formula & symmetry & case & method & remark & result \\
\hline
tetragonal AgCl7Cs2 & #139 & - & r²SCAN+D4 & doubtful & harmonic mean of the directional hole effective masses 0.981 m0 \\
monoclinic O3TiW & #12 & (1 0 0)-oriented surface, 10.4 Å thick film & SCAN+rVV10 & - & DOS near E_F (about ±0.2 eV) 0.491 states/eV per atom \\
In2Al3As5 & Cm & (010) surface, 6.2 Å film & HISS & - & ionization energy 5.88 eV \\
orthorhombic Co4Fe4Pt & #44 & - & PET-OMat-S (machine-learned potential) & - & atomic volume 11.9 Å^3/atom \\
tetragonal CaLaSe2 & #141 & (0 0 1)-oriented surface, 17.8 Å thick film & HISS & - & calculated band gap E_g 0.00 eV \\
rhombohedral CoS6Ti3 & #148 & (11-20)-oriented surface, 11.5 Å thick film & GGA-PBEsol & - & work function Φ 5.39 eV \\
orthorhombic Al4HfNi2Y & #38 & (0 1 0)-oriented surface, 8.1 Å thick film & HSE06 & - & calculated band gap E_g 0.00 eV \\
tetragonal O4PtSn & #109 & Fe on the Pt site, x_Fe = 12.5% & r²SCAN & doubtful: the moment doesn't fit the electron count, so bands are partly filled on this k-mesh & total spin moment per cell 5.826 μB; maximum local spin moment 4.035 μB \\
trigonal Cd3S4Se4Zn5 & #156 & neutral Zn self-interstitial, supercell of 48 atoms & r²SCAN & - & largest displacement of a host atom 0.239 Å \\
CaNiGa2 & Cmcm & (110) surface, 7.4 Å film & r²SCAN & doubtful & DOS near E_F (about ±0.2 eV) 0.383 states/eV per atom \\
trigonal Al2BaO8Ti2 & #147 & - & SevenNet-l3i5 (machine-learned potential) & - & atomic volume 16.9 Å^3/atom \\
WRu2Ni & P4/mmm & - & optB86b-vdW & - & DOS near E_F (about ±0.4 eV) 0.735 states/eV per atom \\
BaNbRhAs2 & I-4m2 & (100) surface, 12.2 Å film & r²SCAN & - & work function Φ 3.90 eV \\
tetragonal Ge2Sn & #141 & As on the Sn site, 1-in-10 replacement & r²SCAN & - & unit-cell edge length a 4.221 Å; unit-cell parameter c 17.96 Å; ⟨d_NN⟩ (dopant site, 4-fold coordination) 2.535 Å; relative change in volume per atom -0.544 % \\
orthorhombic HfMo2Si2Zr & #31 & - & GGA-PBEsol & - & DOS near E_F (about ±0.4 eV) 0.463 states/eV per atom; excess enthalpy over a mechanical mixture of Pnma HfMoSi and Pnma ZrMoSi 0.590 meV/atom \\
triclinic CuF11NaZr2 & #2 & neutral Ar interstitial, supercell of 30 atoms & r²SCAN0 & - & calculated HOMO-LUMO energy gap ΔE_HL 6.629 eV; total spin moment per cell 2 μB; maximum local spin moment 0.880 μB \\
wurtzite magnesium telluride & - & Nb on the Mg site, 1-in-24 replacement & DD-r²SCANH & - & calculated HOMO-LUMO energy gap ΔE_HL 1.939 eV; total spin moment per cell 3 μB; maximum local spin moment 2.061 μB \\
CoNi2Zn & I4/mmm & (100) surface, 7.1 Å film & GGA-PBEsol & - & DOS near E_F (about ±0.2 eV) 1.205 states/eV per atom; maximum local spin moment 1.893 μB \\
tetragonal FLaPRh & #129 & (1 0 1)-oriented surface, 10.7 Å thick film & SG4 & doubtful: it includes the strain energy of another functional's geometry & surface formation energy 1.14 J/m^2 \\
BaAs3 & P21/c & (110) surface, 9.9 Å film & HSEsol & - & calculated band gap E_g 0.00 eV \\
rock-salt ThC & Fm-3m & (001) surface, 13.2 Å film & r²SCAN & - & ⟨d_NN⟩ 2.527 Å; slab thickness between the outermost nuclei 10.59 Å; shortest interatomic distance 2.465 Å \\
tetragonal Cl5CoCs3 & #140 & Se on the Cl site (next to 1 Co), 1-in-20 replacement & r²SCAN & - & total spin moment per cell 13 μB; maximum local spin moment 2.638 μB \\
orthorhombic MoP2 (molybdenum diphosphide) & #36 & vanadium on the Mo site, 1-in-12 replacement & HSE12 & - & DOS near E_F (about ±0.4 eV) 0.142 states/eV per atom \\
trigonal CaNi3Sr & #156 & (11-20)-oriented surface, 4.0 Å thick film & r²SCAN & - & work function Φ 3.13 eV \\
benitoite-type BaO9Si4 & - & Rh on the Si site (4-fold site), 1-in-8 replacement & LDA & - & calculated HOMO-LUMO energy gap ΔE_HL 0.393 eV \\
tetragonal As2BaCuMg & #119 & (1 0 0)-oriented surface, 8.4 Å thick film & GGA-PBEsol & - & DOS near E_F (about ±0.2 eV) 0.274 states/eV per atom \\
triclinic Cd2Pb2SSe3 & #1 & - & HSE06 & - & unit-cell edge length a 4.221 Å; b lattice parameter 7.318 Å; unit-cell parameter c 7.987 Å \\
tetragonal Ni4Zn & #87 & (1 1 0)-oriented surface, 11.7 Å thick film & GGA-PBEsol & - & magnetization M 0.32 μB/atom \\
tetragonal GeNi8 & #139 & neutral H interstitial, 27-atom simulation cell, Ge-rich chemical potentials & BEEF-vdW & doubtful: it includes the strain energy of another functional's geometry & E_f 0.29 eV \\
Ge7C & Imm2 & neutral Cu interstitial, 32-atom cell, C-rich & r²SCAN+rVV10 & - & E_f 1.12 eV \\
stannite Cu2HgSiTe4 & #121 & Ga on the Cu site, 1-in-8 replacement & r²SCAN & - & unit-cell edge length a 6.253 Å; unit-cell parameter c 11.78 Å; ⟨d_NN⟩ (dopant site, 4-fold coordination) 2.784 Å; relative change in volume per atom 2.795 % \\
monoclinic Co3IrPd2Y8 & #6 & - & vdW-DF-C09 & doubtful: it includes the strain energy of another functional's geometry & excess enthalpy over a mechanical mixture of R-3m Y4Ir2Pd and R-3m Y4Co2Pd 2.472 meV/atom \\